DFT-LDA predicts that zinc-blende AlN co-doped with 8.33% Zn on the cation sublattice and 8.33% O on the anion sublattice (stress-free, one quasi-random Al44Zn4N44O4 cell) (remark: not checked against measurements) has an a-axis length of 4.352 angstrom. PBEsol on HSE06 geometries gives a substitutional N impurity at the O site neighboring an interstitial H atom in corundum (Al2O3) (charge -1, spin 1/2, about C1 symmetry, nucleus: O with 4 Al at 1.86 to 1.97 Å and 1 H at 2.02 Å, 2.02 Å from the atom with the most spin) (remark: this charge is never the stable one) a ¹⁷O isotropic hyperfine coupling constant of -39.4 MHz, an A_dip(¹⁷O) (A∥ = A_iso + 2A_dip) of -9.42 MHz, a ¹⁷O NQCC of 2.05 MHz and a local spin population from Voronoi analysis of 0.055 electrons. ωB97M-V//ωB97X-D3(BJ) predicts that the gas-phase dissociation SiH3(iPr-amd)⁻ → SiH2(iPr-amd)⁻ (rearranged) + H (iPr-amd: N,N'-diisopropylacetamidinato) (remark: not checked against measurements; the ion is at best metastable; a dipole-bound anion wouldn't show in this basis) has a reaction energy for dissociation at 0 K of 1.59 eV. r2SCAN ΔSCF on r2SCAN+rVV10 geometries predicts that an F atom (bonded to B; one of 2 alike) of intact adsorbed BF3 on amorphous SiO2 with 4.1 OH groups/nm² (coverage 0.69 per nm²) (remark: its lab check passed, but had no case like this; one small patch, and a learned potential made the glass; the surface is metastable, as it has a lower form; at best metastable, as a reacted form is lower) has a F 1s BE (vs. E_vac of the adsorbate-free surface, one-point calibration to experiment) of 692.26 eV. LAK on r2SCAN geometries gives an O atom (bonded to 1 In and 3 Zn; 3.57 Å from the defect) at interstitial H (charge -1; as H on metal; nearest metals Zn at 1.8 Å, In at 1.8 Å, Zn at 3.0 Å, Ga at 3.0 Å and In at 3.0 Å) in amorphous In-Ga-Zn oxide (In:Ga:Zn = 2:1:2) (remark: such values missed their lab check; a learned potential made the glass; usually not the lowest form at this charge; includes a lasting rearrangement of the glass) a C_Q (e²qQ/h) of ¹⁷O of -1.99 MHz. PW6B95-D3(BJ)//ωB97X-D3(BJ) predicts that the precursor complex in the gas-phase ligand metathesis of ZrF4 with AlH(CH3)2 giving ZrHF3 and Al(CH3)2F (singlet) (remark: not checked against measurements) has a relative enthalpy at 298 K (vs. separated reactants) of -84.8 kJ/mol. HSE06 ΔSCF on r2SCAN+rVV10 geometries gives a surface Zn atom (bonded to 3 O, and to O of the adsorbate; 1.6 Å below the adsorbate-free surface's top heavy atom) beside intact adsorbed H2O on clean amorphous InGaZnO4 surface (coverage 0.86 per nm²) (remark: its lab check passed, but had no case like this; one small patch, and a learned potential made the glass; at best metastable, as a reacted form is lower) a ΔE_B(Zn 2p3/2) relative to the substrate line of 0.45 eV. ωB97M(2) with measured sublimation enthalpies predicts that the reaction 2 MoOF4(g) + 3/2 CH3OH(g) → Mo(s) + MoO2F2(g) + 3/2 CO(g) + 6 HF(g) (remark: the same calculation in ωB97M-V missed its lab check) has a reaction enthalpy ΔH at T = 298 K of 2.12 eV. ωB97M-V//ωB97X-D3(BJ) gives the gas-phase dissociation SiMe(OH)⁻ → SiMe + OH⁻ (remark: not checked against measurements; more diffuse functions might bind the anion more; the ion is at best metastable) a reaction energy for dissociation at 0 K of 3.52 eV. LAK on r2SCAN geometries predicts that a Ga atom (bonded to 4 O; 3.29 Å from the defect) at an O vacancy holding one H (charge +1; as H on metal; the missing O was bonded to 3 In and 1 Zn; nearest metals In at 2.1 Å, In at 2.3 Å, Zn at 2.3 Å, In at 2.4 Å and Zn at 3.2 Å) in In-Ga-Zn oxide (amorphous, 4:2:3 metal atomic ratio) (remark: such values missed their lab check; a learned potential made the glass) has a ⁷¹Ga quadrupole coupling constant (C_Q) of 16.4 MHz. PBE0-D3(BJ)//ωB97X-D3(BJ) gives gaseous WF4⁻ (doublet, anion of: tungsten tetrafluoride) a quartet–doublet electronic energy gap (E_Q − E_D) of 0.05 eV. optB88-vdW//rev-vdW-DF2 predicts that SiCl3I adsorbed on NiSi(111) exposing both Ni and Si atoms (remark: the same calculation in rev-vdW-DF2 missed its lab check) has a surface binding energy of the adsorbate, E_b (negative if bound) of -0.67 eV and a formation energy ΔE_f with respect to gaseous HCl, SiH4, HI and H2 of -3.76 eV. RPBE//rev-vdW-DF2 gives the reaction CH2CH2OH* → CHCH2OH* + H* on Co(0001) (remark: not checked against measurements) a ΔE_rxn (species adsorbed separately) of -0.05 eV. r2SCAN+rVV10 predicts that polar orthorhombic ZrO2 (space group Pca2_1) with 3.12% of the cations replaced by Sc and 3.12% by V (stress-free, one quasi-random Zr30ScVO64 cell, single domain, axis 1 the long one and 3 along the polarization as counted from fluorite) has an e33^clamped-ion of 0.65 C/m2, an e33, ionic part of -2.39 C/m2 and a C33 (clamped-ion) of 426 GPa. r2SCAN meta-GGA gives an extra molybdenum atom in porous organosilicate glass (SiCOH) with a 2:3 methyl-to-Si ratio (charge +1, mean over cells) (remark: the glass is a bond-switching model; an electronic state is unsure; a saddle is unconfirmed) a Mo Bader charge, transition-state configuration of migration of 1.09 e, a total spin magnetic moment at the top of the migration barrier of 3.7 Bohr magnetons, a nearest-neighbour distance of Mo at the migration saddle point of 1.81 angstrom and an elastic strain energy of the glass network at the migration transition state of 3.81 eV. r2SCAN+rVV10 predicts that silicon atom replacing sulfur in a free-standing 2H-WS2 monolayer has a q at E_F = E_VBM + E_g/2 of -1 e. r2SCAN+rVV10 predicts that the reaction MoCl5 → MoCl4* + Cl* (dissociative adsorption) on bare Au(111) (1.16 nm² cell) has a ZPE(TS) − ZPE(adsorbed state) of 0.00 eV, a difference in zero-point energy between the transition state and the separated reactants of -0.01 eV, a ZPE correction to the adsorption energy of the unreacted adsorbed state of -0.01 eV and a change in the product's energy relative to the separated reactants on including ZPE of -0.01 eV. CCSD(T)//ωB97X-D3(BJ) gives the gas-phase dissociation tBuCHO → (CH3)2CCHO + CH3 (parent molecule: 2,2-dimethylpropanal) (remark: not checked against measurements) a bond cleavage energy at 0 K of 3.25 eV. PBE0-D3(BJ)//ωB97X-D3(BJ) predicts that the gas-phase oxidative addition CoCp(CO) + HCl → CoHCpCl(CO) (remark: the same calculation in ωB97M-V missed its lab check on transition metals' reaction enthalpies; a species has a lower, rearranged form) has a reaction enthalpy ΔH_r (298 K) of -41.8 kJ/mol. HSE06+rVV10 on r2SCAN+rVV10 geometries gives single Y atom on free-standing graphene with a C monovacancy (remark: the same calculation in r2SCAN+rVV10 missed its lab check) an adsorption energy at the most stable site, relative to the isolated atom (positive = bound) of 6.51 eV, a saddle-point energy for passing through, measured from the free-atom limit of -0.90 eV, an energy at the most stable site relative to an adatom on the pristine sheet of -4.82 eV and an energy change from an adatom on the pristine sheet to the transition state for crossing the sheet of 0.79 eV. rev-vdW-DF2 gives CH3CCH3 adsorbed on TiN(100) exposing both N and Ti atoms a net charge of the adsorbed species by Bader analysis of -0.15 e, a ΔΦ (after minus before adsorption) at one adsorbate per 1.07 nm² of -0.12 eV and a highest-frequency harmonic mode of the adsorbate of 2976 cm⁻¹. HSE06 ΔSCF on r2SCAN geometries predicts that an O atom (neighbours Ga at 2.04 Å (which has 6 O), In at 2.12 Å (5 O), In at 2.19 Å (6 O), In at 2.26 Å (7 O)) in amorphous In-Ga oxide (In:Ga = 2:1) (defect-free, quenched sample 2) (remark: not checked against measurements; a learned potential made the glass) has an O 1s core-level binding energy shift relative to the O average in the defect-free film of 0.46 eV. PBEsol on r2SCAN geometries predicts that the (1,2) SF on the (0001) plane of hexagonal SiC (P63mc) (4H polytype, Zhdanov numbers counted towards the Si face) has a −eΔφ across the fault, going toward the cation face (φ = electrostatic potential) of 0.060 eV. scalar-relativistic MP2 predicts that an isolated pair of neutral Y and Rh atoms (lowest electronic state found, head-on collision, by centre-of-mass energy) (remark: not checked against measurements; less sure, as one determinant describes the pair poorly; far from CCSD(T), as second order isn't enough) has a closest-approach distance at 1 eV of 1.614 angstrom, a closest-approach distance at 3 eV of 1.576 angstrom and a closest-approach distance at 10 eV of 1.482 angstrom.